{"formula": "dmitryivanovite (CaAl2O4)", "case": "N_O defect", "xc": "r²SCAN, against HSE06's band edges", "classical carrier capture barrier ΔE_b [eV]": 0.74, "acceptor-related emission peak energy [eV]": 1.98}
{"formula": "cubic In2O3", "case": "N_O defect", "xc": "r²SCAN, against HSE06's band edges", "classical carrier capture barrier ΔE_b [eV]": 0.51, "acceptor-related emission peak energy [eV]": 1.25}
{"formula": "monoclinic Li3PaS4", "sg": "P2/c", "case": "P_S defect", "xc": "r²SCAN, against HSE06's band edges", "classical carrier capture barrier ΔE_b [eV]": 0.41, "acceptor-related emission peak energy [eV]": 0.91}